First-principles data

| Compound | Symmetry | System | Functional | Remark | Result |
|---|---|---|---|---|---|
| MoRhCo$_{2}$ | P3m1 | (11$\bar{2}$0) face, 6.6-Å-thick slab | r2SCAN+rVV10 | - | average DOS within approximately ±0.2 eV of the Fermi level 0.986 states/eV per atom; electron spin polarization in an energy window around E$_{F}$ -30.99 %; max. atomic spin moment m$_{s}$ 2.175 μB |
| MoReSe$_{4}$ | Pmmn | two-dimensional (2D) nanosheet, 2L | DFT (LDA) | - | average DOS within approximately ±0.2 eV of the Fermi level 0.489 states/eV per atom |
| Sc$_{4}$ZrPd$_{5}$ | P4/mmm | (1 0 1) face, 9.5-Å-thick slab | DFT-PBEsol | - | average DOS within approximately ±0.2 eV of the Fermi level 0.813 states/eV per atom |
| Y2HfGa2 | P4/mbm | - | DFT-r2SCAN | doubtful | average DOS within approximately ±0.2 eV of the Fermi level 0.619 states/eV per atom |
| CaNiGa$_{2}$ | Cmcm | (0 0 1) face, 17.2-Å-thick slab | DFT-PBEsol | - | average DOS within approximately ±0.2 eV of the Fermi level 0.511 states/eV per atom |
| Fe$_{3}$CoNi$_{3}$ | R3m | - | DFT-PBEsol | - | average DOS within approximately ±0.2 eV of the Fermi level 1.083 states/eV per atom; electron spin polarization in an energy window around E$_{F}$ -46.04 %; max. atomic spin moment m$_{s}$ 2.466 μB |
| WReS$_{4}$ | Cm | two-dimensional (2D) nanosheet, 2L | DFT-r2SCAN | - | average DOS within approximately ±0.2 eV of the Fermi level 0.467 states/eV per atom |
| Ti3Ru | P4/mmm | (110) surface, 4.3 Å film | WC | - | average DOS within approximately ±0.2 eV of the Fermi level 1.337 states/eV per atom |
| Pd6Sn2Si | - | (10-10) film, about 12 Å thick (on the ordered crystal's own axes) | DFT-HSE06 | - | average DOS within approximately ±0.2 eV of the Fermi level 0.239 states/eV per atom |
| Sc$_{2}$ZrO | Cmmm | (1 0 0) face, 9.5-Å-thick slab | DFT-PBEsol | - | average DOS within approximately ±0.2 eV of the Fermi level 1.105 states/eV per atom |
| Au$_{3}$SbBi$_{2}$ | Cmcm | (1 0 0) face, 13.6-Å-thick slab | DFT-PBEsol | - | average DOS within approximately ±0.2 eV of the Fermi level 0.435 states/eV per atom |
| BaInP | Pnma | (1 0 0) face, 11.4-Å-thick slab | DFT-PBEsol | - | average DOS within approximately ±0.2 eV of the Fermi level 0.465 states/eV per atom |
| NiSn | - | (11$\bar{2}$0)-oriented slab, ca. 14 Å thick | DFT-HSE06 | - | average DOS within approximately ±0.2 eV of the Fermi level 0.408 states/eV per atom |
| MgPtNiAl | F$\bar{4}$3m | (1 1 0) face, 17.0-Å-thick slab | DFT (LDA) | - | average DOS within approximately ±0.2 eV of the Fermi level 0.503 states/eV per atom |
| BaPtGa$_{3}$ | I4mm | - | r2SCAN-L | - | average DOS within approximately ±0.2 eV of the Fermi level 0.480 states/eV per atom |
| LaAg$_{2}$Al$_{2}$ | P4/nmm | (1 0 0) face, 8.8-Å-thick slab | DFT-r2SCAN | - | average DOS within approximately ±0.2 eV of the Fermi level 0.552 states/eV per atom |